AgAu4Ge (space group Amm2)
functional: DFT-r2SCAN
Ag-4d N(E<sub>F</sub>) per eV per Ag atom: 0.041
Au-5d N(E<sub>F</sub>) per eV per Au atom: 0.079
Ge-4s N(E<sub>F</sub>) per eV per Ge atom: 0.086
Ge-4p N(E<sub>F</sub>) per eV per Ge atom: 0.38

MgN<sub>6</sub>Zr<sub>5</sub> (space group C2/m, monoclinic)
functional: DFT-r2SCAN
Zr-4d N(E<sub>F</sub>) per eV per Zr atom: 0.48
N-2p N(E<sub>F</sub>) per eV per N atom: 0.10